[r²SCAN] HgCdSSe [P63mc, no. 186], on the lattice of HgZnSSe (remark: without LO-TO splitting): highest Γ-point phonon frequency = 325 cm⁻¹
[r²SCAN] PtTe2 [P-3m1], +0.5% uniaxial strain along [11-20]: lowest optical phonon frequency at Γ (imaginary shown as negative) = 108.8 cm⁻¹
[PET-OMat-S (machine-learned potential)] V2CuC [R-3m, no. 166]: GH = 88.15 GPa, Hill-averaged Young's modulus = 223.1 GPa, elastic stiffness constant C11 = 318.1 GPa, elastic stiffness constant C12 = 74.52 GPa, elastic stiffness constant C13 = 103.2 GPa, elastic stiffness constant C33 = 235.0 GPa
[HSE06] Hf2MoIn [P4/mmm, no. 123], at 2 GPa (remark: without LO-TO splitting): highest Γ-point phonon frequency = 210 cm⁻¹
[BEEF-vdW] cooperite (platinous sulfide), +0.75% shear strain between [110] and [001]: ΔE vs. the undeformed cell = 0.093 meV per atom, τ = 0.198 GPa
[EAM (force field)] Mo3Al [Cmcm, no. 63] (remark: without LO-TO splitting): highest Γ-point phonon frequency = 301 cm⁻¹
[PBEsol] rhenium diboride (ReB2) [R-3m, no. 166], +0.8% biaxial strain in the (10-10) plane (remark: without LO-TO splitting): highest Γ-point phonon frequency = 879 cm⁻¹
[PBEsol] LaNbAl4 [F-43m]: GH = 40.25 GPa, Hill-averaged Young's modulus = 106.3 GPa, elastic stiffness constant C11 = 168.1 GPa, elastic stiffness constant C12 = 64.34 GPa, elastic stiffness constant C44 = 33.93 GPa, ν_VRH = 0.321